{"compound": "Si–Ge oxidation by H2O2(aq) in SiGe modeled as the Si(GeH3)(OH)2-GeH3 cluster", "system": "stepwise oxidative pathway, 1 M etchant, 4 added explicit waters", "method": "B3LYP-D4/C-PCM", "remark": "this method missed its lab check; ωB97M-V's barriers for Ge and SiGe are far above those from measured etch rates", "Gibbs energy rise at 25 °C (between the two points that set ωB97M-V's barrier) [kJ/mol]": 68.0}
{"compound": "fluorinated (-111)-oriented slab of monoclinic ZrO2 with 18.0 × 10¹⁴ fluorine atoms per cm²", "system": "reaction Zr* + DME(g) → Zr(DME)* (DME = 1,2-dimethoxyethane) at a top Zr atom (originally bonded to 6 F; already out on the surface, 6.4 Å from its lattice site), rebuilt surface, 1.33 nm² simulation cell", "method": "HSE06-D3(BJ)//r2SCAN+rVV10", "remark": "not checked against measurements; includes a rearrangement of the surface; the surface has many rebuilt forms, and lower ones may exist; the surface is metastable, as it has a lower form", "reaction energy of the ligand's uptake [eV]": -2.13}
{"compound": "In-Ga-O in the amorphous phase (In:Ga at. ratio 3:1)", "system": "O atom (bonded to 3 In; 2.55 Å from the defect) at an O vacancy with one H 2.3 Å away (charge -1; as H on metal; the missing O was bonded to 4 In; the metals nearest to the vacant site are Ga at 1.6 Å, In at 2.2 Å, In at 2.3 Å, In at 2.6 Å and In at 3.7 Å)", "method": "HSE06 on r2SCAN geometries", "remark": "such values missed their lab check; a learned potential made the glass; it may ionize in a larger cell; metals trap two of the electrons, and in HSE06 such forms are almost never as stable as charge +1", "quadrupole coupling C_Q of ¹⁷O [MHz]": 5.11}
{"compound": "Ni2Al3", "space_group": "P-3m1", "system": "Ga on Al's site, the lowest of the inequivalent sites", "method": "optB86b-vdW on r2SCAN geometries", "remark": "not checked against measurements", "solution energy (against bulk Ga and bulk Al) [eV]": 0.31}
{"compound": "amorphous mixed oxide of indium, gallium and zinc in the atomic proportions 1:3:6", "system": "O atom (bonded to 1 In and 3 Zn at 1.94 to 2.12 Å), defect-free, melt-quenched sample 5", "method": "LAK on r2SCAN geometries", "remark": "such values missed their lab check; a learned potential made the glass", "quadrupole coupling C_Q of ¹⁷O [MHz]": -1.73}
{"compound": "bare (100) face of TiN", "system": "C atom (bonded to 2 H and O, and to Ti of the surface) of intact adsorbed HCHO, adsorbed at an areal density of 0.86/nm²", "method": "r2SCAN ΔSCF on r2SCAN+rVV10 geometries", "remark": "its lab check passed, but had no case like this", "core-level C 1s binding energy (from the Fermi level, calibrated to one measured line) [eV]": 284.38}
{"compound": "gallium nitride", "system": "Be atom occupying a Ga lattice site complexed with a H interstitial (Be_Ga–H_i), most stable geometry for each charge state", "method": "DD-r2SCAN", "remark": "not checked against measurements", "lowest principal value of the elastic dipole (positive if it expands the crystal) (charge 0) [eV]": -5.7, "middle principal value of the elastic dipole (positive if it expands the crystal) (charge 0) [eV]": -5.7, "highest principal value of the elastic dipole (positive if it expands the crystal) (charge 0) [eV]": 4.9}
{"compound": "SiHCl3* → SiCl3* + H* on Mo-precovered, Si-terminated tetragonal MoSi2(112) (19.4 Mo/nm²)", "system": "surface cell area 1.24 nm²", "method": "harmonic transition-state theory on r2SCAN+rVV10//rev-vdW-DF2", "remark": "the same calculation in rev-vdW-DF2 missed its lab check on clean surfaces' barriers; the path may rise further; only an estimate, as no saddle converged; may be too fast, as any rise to the separated fragments isn't counted; further bonds break past the saddle", "log10 of the reaction probability per collision from the gas (300 °C)": 0.0}